Computed values

Cs2MgSnTe4 [I-42m, No. 121], temperature: 300 by Boltzmann equation in r2SCAN+rVV10 → isotropically averaged lattice contribution to the thermal conductivity at room temperature (vdW-corrected r2SCAN) 1.03 W/mK, lattice thermal conductivity along the least conductive direction at room temperature (BTE, r2SCAN) 0.78 W/mK, max/min LTC anisotropy at room temperature (DFT-r2SCAN + BTE) 1.97, average frequency-normalised phonon linewidth at room temperature (Boltzmann transport, r2SCAN) 2.00 %, wave-like tunneling fraction of the lattice thermal conductivity at room temperature from the Boltzmann transport equation with r2SCAN 6.12 %